Simulation summary

Co2Mn3Sn(PO4)6 (P1); r2SCAN+U shifted to the HSE06 gap; 589 nm index of refraction with vibration direction nearly normal to (001) 1.84; refractive index at 589 nm for light polarized at 48° to a 1.88; 589 nm refractive index along an indicatrix axis inclined at 18° to b 1.90
RaThSb2 (R-3m); r2SCAN+rVV10 shifted to the HSE06 gap; refractive index at 589 nm (E ⊥ c) 3.46; nc(589 nm) 3.14
orthorhombic silicon phosphide; r2SCAN+rVV10 shifted to the HSE06 gap; refractive index along the a axis at 589 nm 3.39; nb(589 nm) 3.32; nc(589 nm) 3.16
BaThAs2 (R-3m); r2SCAN+rVV10 shifted to the HSE06 gap; refractive index at 589 nm (E ⊥ c) 3.43; nc(589 nm) 3.11
PbMnO(BO3) (Pnma); r2SCAN+U shifted to the HSE06 gap; refractive index along the a axis at 589 nm 2.05; nb(589 nm) 2.22; nc(589 nm) 2.23
BaV13O18 (P1); r2SCAN+U shifted to the HSE06 gap; 589 nm refractive index along an indicatrix axis inclined at 42° to b 1.80; refractive index at 589 nm for light polarized at 41° to a 2.15; refractive index at 31° from [001] at a wavelength of 589 nm 3.22
NaAlAsH (P63mc); r2SCAN shifted to the HSE06 gap; refractive index at 589 nm (E ⊥ c) 2.73; nc(589 nm) 2.35
Rb4PtO2 (R-3m); r2SCAN+rVV10 shifted to the HSE06 gap; refractive index at 589 nm (E ⊥ c) 2.19; nc(589 nm) 2.30
IrTe2Br (R3m); r2SCAN+rVV10 shifted to the HSE06 gap; refractive index at 589 nm (E ⊥ c) 4.50; nc(589 nm) 5.03
Sr3Ti5O12 (C2/c); r2SCAN+U shifted to the HSE06 gap; nc(589 nm) 2.09; refractive index at 589 nm normal to the bc plane 2.11; nb(589 nm) 2.13
RbK2AmV2O8 (P-3m1); r2SCAN shifted to the HSE06 gap; refractive index at 589 nm (E ⊥ c) 1.88; nc(589 nm) 1.87
MnP2O7 (P21/c); r2SCAN+U shifted to the HSE06 gap; refractive index at 589 nm for light polarized at 7° to a 1.94; nb(589 nm) 2.04; 589 nm index of refraction with vibration direction nearly normal to (001) 2.10
Ag2TeS (P21); r2SCAN shifted to the HSE06 gap; refractive index at 19° from [001] at a wavelength of 589 nm 3.60; refractive index at 589 nm for light polarized at 26° to a 3.76; nb(589 nm) 4.42
TlAg2PO4 (I222); r2SCAN shifted to the HSE06 gap; refractive index along the a axis at 589 nm 2.22; nb(589 nm) 2.08; nc(589 nm) 2.12
Ag2TcF6 (P42/mnm); r2SCAN shifted to the HSE06 gap; refractive index at 589 nm (E ⊥ c) 1.70; nc(589 nm) 1.71
NiPd3S4 (P42/m); r2SCAN shifted to the HSE06 gap; refractive index at 589 nm (E ⊥ c) 4.42; nc(589 nm) 5.18
CrSn2F6 (P-1); r2SCAN+U+rVV10 shifted to the HSE06 gap; refractive index at 589 nm for light polarized at 30° to a 1.77; refractive index at 59° from [001] at a wavelength of 589 nm 1.83; refractive index at 31° from [001] at a wavelength of 589 nm 1.93
C8H12Ag2FeN4O2S2 (P21/c); r2SCAN+rVV10 shifted to the HSE06 gap; refractive index at 5° from [001] at a wavelength of 589 nm 1.76; nb(589 nm) 1.94; n(589 nm) nearly ⊥ bc 1.98
RbInSnCl6 (P312); r2SCAN+rVV10 shifted to the HSE06 gap; refractive index at 589 nm (E ⊥ c) 1.85; nc(589 nm) 1.80
HfPoSe4 (P2/m); r2SCAN+rVV10 shifted to the HSE06 gap; n(589 nm) nearly ⊥ bc 3.65; nb(589 nm) 4.99; refractive index at 4° from [001] at a wavelength of 589 nm 5.45
CdGaBr5 (C2/c); r2SCAN+rVV10 shifted to the HSE06 gap; refractive index at 589 nm for light polarized at 15° to a 1.97; nb(589 nm) 1.98; refractive index at 13° from [001] at a wavelength of 589 nm 2.04
ZnGa2Cl6 (C2/c); r2SCAN+rVV10 shifted to the HSE06 gap; nb(589 nm) 1.84; refractive index at 589 nm for light polarized at 48° to a 1.86; refractive index at 35° from [001] at a wavelength of 589 nm 1.89
thulium sesquisulfide (P21/m); r2SCAN shifted to the HSE06 gap; refractive index along the a axis at 589 nm 2.64; nb(589 nm) 2.66; refractive index along c* at a wavelength of 589 nm 2.67
H4N2SO2 (Fdd2); r2SCAN+rVV10 shifted to the HSE06 gap; refractive index along the a axis at 589 nm 1.65; nb(589 nm) 1.63; nc(589 nm) 1.57